Computed values

r2SCAN meta-GGA gives Cu6GeMoS8 (F-43m, No. 216) an atomic volume of 18 Å3/atom. r2SCAN meta-GGA predicts that YNiGa3Ge (I4mm, No. 107) has an average partial charge on yttrium by Bader partitioning of 1.62 e, an average partial charge on nickel by Bader partitioning of -0.68 e, an average partial charge on gallium by Bader partitioning of -0.02 e and an average partial charge on germanium by Bader partitioning of -0.88 e. r2SCAN meta-GGA gives PuPt4Ag (F-43m, No. 216) a 6d-projected electron count per Pu site in the occupied bands of 2.7, an occupied Pu 6d band centre relative to EF of -3.33 eV, a 5f-projected electron count per Pu site in the occupied bands of 5.2, an occupied Pu 5f band centre relative to EF of -1.01 eV, a 5d-projected electron count per Pt site in the occupied bands of 8.9 and an occupied Pt 5d band centre relative to EF of -3.27 eV. r2SCAN meta-GGA predicts that Y3Mg3Rh2Al (P-62m, No. 189) has a formation energy from the elements of -0.5 eV atom⁻¹. r2SCAN shifted to the HSE06 gap gives Na2HPO4 (P21) a n∞ of 1.51, a high-frequency dielectric constant ε∞ of 2.29, a real part of the complex refractive index at 589 nm of 1.52, a birefringence in the long-wavelength limit of 0.051, a birefringence at 589 nm of 0.052 and a V-number of 80. When Na2HPO4 (P21/m) is measured, the refractive index is 1.525 (at 589 nm, greatest principal value). r2SCAN+rVV10 gives CaLaNi2 (R3m, No. 160) a K0 of 38 GPa. r2SCAN meta-GGA gives Ta5GeB2 (I4/mcm) an elastic shear modulus of 167 GPa, a Young's modulus of 410 GPa, a lateral contraction ratio ν of 0.23, a density of 14.6 g cm⁻³, an inverse volume compressibility of 249 GPa and a universal elastic anisotropy index of 0.05. r2SCAN+SOC gives KTl3Cr2O8 (P-3m1) an Eg (r2SCAN+SOC) of 2.45 eV.